| crystal | space group | case | functional | remark | formation energy [eV] |
|---|---|---|---|---|---|
| MnSe2O5 | C2/c | neutral Se interstitial, 32-atom cell, from the pure elements | r²SCAN+rVV10 | - | 2.94 |
| Zn$_2$In$_2$S$_5$ | - | V$_\text{Zn}^{×}$ (site 1 of 2) in a sheet, 36-atom cell, from the pure elements | DFT-PBEsol | doubtful: the cell, or its vacuum, may be too small for this result | 2.31 |
| Cu$_7$Zn | No. 225 | C$_\text{i}^{×}$, 32-atom cell, Cu-rich | hybrid DFT (HSE06) | doubtful: it includes the strain energy of another functional's geometry | 3.26 |
| HfMoPt$_4$Si$_6$ | No. 6 | V$_\text{Pt}^{×}$ (site 1 of 4), 24-atom cell, from the pure elements | DFT (r2SCAN) | - | 3.00 |